First-principles data

cubic tripotassium bismuthide (Fm-3m, No. 225) (uniaxial strain ε = +2% along [110]) was studied in rev-vdW-DF2 (remark: without LO-TO splitting), where its ω<sub>max</sub>(Γ) equals 113 1/cm. KCuTiN2 (P-4m2) (+0.5% biaxial strain in the (001) plane) was studied in PBE0, where its calculated smallest direct gap equals 3.072 eV.